{"compound": "Cl/Ge(111) at +0.5% strain", "method": "VASP (PBE)", "remark": "counted from the hydrogen-terminated face", "change in surface stress [N/m]": -0.691}
{"compound": "F/H co-terminated diamond (111) (66.7% F, 33.3% H, ε = −2%)", "method": "Our DFT code (LDA)", "remark": "counted from the hydrogen-terminated face", "change in surface stress [N/m]": -0.946}